Formula, System, Functional, Remark, Result
reaction SiCl2(OSiH3)(g) + e⁻ → SiCl2⁺(g) + SiH3O(g) + 2e⁻, -, r2SCAN-D4//ωB97X-D3(BJ), not checked against measurements, minimum energy thermochemically required for the reaction at 0 K 13.22 eV
"Sn_5 on Ru(0001)-(2×2)-O (0.25 ML, hcp sites)", unreacted adsorbed state, RPBE, the same calculation in r2SCAN+rVV10 missed its lab check, energy of the heaped or upright form less the flat-lying form 1.50 eV
gas-phase reaction Si(CH3)2(N(CH3)2)2 + SiH3NHSiH3 → Si(CH3)2(N(CH3)2)(N(SiH3)2) + HN(CH3)2, second reactant: a molecular model of an imide bridge; surface modeled: silicon nitride, ωB97X-D3(BJ), -, entropy of reaction at 298 K and 1 bar -17.4 J/(mol K); ZPE contribution to the enthalpy of reaction 5.6 kJ mol⁻¹
atomic Cl adsorbed on bare monoclinic WO3(001), coverage 0.92 per nm², rev-vdW-DF2//r2SCAN+rVV10, not checked against measurements, binding energy to the surface (negative if bound) -0.68 eV; adsorption energy with respect to 1/2 Cl2(g) 0.73 eV